Computed values

r2SCAN+U run on uranium pentoxide (C2/c) finished: U 6d orbital occupancy per atom = 1.5, centroid of the occupied U 6d PDOS (E_VBM = 0) = -4.09 eV, U 5f orbital occupancy per atom = 2.5, centroid of the occupied U 5f PDOS (E_VBM = 0) = -1.71 eV, O 2p orbital occupancy per atom = 4.5, centroid of the occupied O 2p PDOS (E_VBM = 0) = -3.21 eV
r²SCAN run on Mn5Rh6Sb (Immm) finished: Sb 5p orbital occupancy per atom = 3.3, barycentre of the filled part of the Sb 5p band referenced to the Fermi energy = -4.94 eV
r²SCAN run on PdNi3Zr2HfAs4 (Pm) finished: Hf 5d orbital occupancy per atom = 3.2, barycentre of the filled part of the Hf 5d band referenced to the Fermi energy = -3.33 eV, Zr 4d orbital occupancy per atom = 3.1, barycentre of the filled part of the Zr 4d band referenced to the Fermi energy = -3.09 eV, Ni 3d orbital occupancy per atom = 8.9, barycentre of the filled part of the Ni 3d band referenced to the Fermi energy = -2.25 eV
r²SCAN run on LaAu4Al8Si (P4mm) finished: Al 3p orbital occupancy per atom = 2.2, barycentre of the filled part of the Al 3p band referenced to the Fermi energy = -3.87 eV, Si 3p orbital occupancy per atom = 3.0, barycentre of the filled part of the Si 3p band referenced to the Fermi energy = -3.51 eV
r2SCAN+rVV10 run on HgMgSeS (R3m) finished: Hg 5d orbital occupancy per atom = 10, centroid of the occupied Hg 5d PDOS (E_VBM = 0) = -6.57 eV, Se 4p orbital occupancy per atom = 5.1, centroid of the occupied Se 4p PDOS (E_VBM = 0) = -2.33 eV, S 3p orbital occupancy per atom = 5.3, centroid of the occupied S 3p PDOS (E_VBM = 0) = -2.86 eV
r2SCAN+rVV10 run on BiCa2At (R-3m) finished: Bi 6s orbital occupancy per atom = 1.8, centroid of the occupied Bi 6s PDOS (E_VBM = 0) = -9.71 eV, Bi 6p orbital occupancy per atom = 5.0, centroid of the occupied Bi 6p PDOS (E_VBM = 0) = -1.03 eV, At 6p orbital occupancy per atom = 5.7, centroid of the occupied At 6p PDOS (E_VBM = 0) = -3.80 eV
r2SCAN+rVV10 run on TlBiGeS4 (P21/c) finished: Ge 4s orbital occupancy per atom = 1.2, centroid of the occupied Ge 4s PDOS (E_VBM = 0) = -9.89 eV, Ge 4p orbital occupancy per atom = 2.2, S 3p orbital occupancy per atom = 4.6, centroid of the occupied S 3p PDOS (E_VBM = 0) = -2.06 eV
r²SCAN run on Nb4CaO6 (P4/mmm) finished: Nb 4d orbital occupancy per atom = 3.4, barycentre of the filled part of the Nb 4d band referenced to the Fermi energy = -3.82 eV, O 2p orbital occupancy per atom = 4.9, barycentre of the filled part of the O 2p band referenced to the Fermi energy = -6.04 eV
r²SCAN run on Ca5Ge2P (Pbam) finished: Ge 4s orbital occupancy per atom = 1.7, barycentre of the filled part of the Ge 4s band referenced to the Fermi energy = -7.51 eV, Ge 4p orbital occupancy per atom = 4.2, barycentre of the filled part of the Ge 4p band referenced to the Fermi energy = -1.13 eV, P 3p orbital occupancy per atom = 5.0, barycentre of the filled part of the P 3p band referenced to the Fermi energy = -2.25 eV
r²SCAN run on PdMn5S8 (F-43m) finished: Mn 3d orbital occupancy per atom = 5.3, barycentre of the filled part of the Mn 3d band referenced to the Fermi energy = -3.45 eV, Pd 4d orbital occupancy per atom = 9.0, barycentre of the filled part of the Pd 4d band referenced to the Fermi energy = -2.84 eV, S 3p orbital occupancy per atom = 4.8, barycentre of the filled part of the S 3p band referenced to the Fermi energy = -3.84 eV
r²SCAN run on ZnRhRuSb (F-43m) finished: Sb 5s orbital occupancy per atom = 1.5, barycentre of the filled part of the Sb 5s band referenced to the Fermi energy = -11.34 eV, Sb 5p orbital occupancy per atom = 3.3, barycentre of the filled part of the Sb 5p band referenced to the Fermi energy = -5.60 eV
r2SCAN+U run on CsMnGa2(PO4)3·2H2O (C2/c) finished: Ga 4p orbital occupancy per atom = 0.8, centroid of the occupied Ga 4p PDOS (E_VBM = 0) = -6.29 eV, H 1s orbital occupancy per atom = 0.4, centroid of the occupied H 1s PDOS (E_VBM = 0) = -7.98 eV, P 3p orbital occupancy per atom = 1.1, centroid of the occupied P 3p PDOS (E_VBM = 0) = -6.16 eV